First-principles data

- rhombohedral MgInGaHfO$_6$ (space group No. 146): HSE (remark: doubtful: it includes the strain energy of another functional's geometry) energy relative to the composition-weighted average of MgGa$_2$HfO$_6$ and MgIn$_2$HfO$_6$ in their R3 forms 14.50 meV atom⁻¹
- hexagonal TiPdIn (space group No. 194), lattice fixed to that of TiPdAl: r²SCAN computed E$_g$ 0.00 eV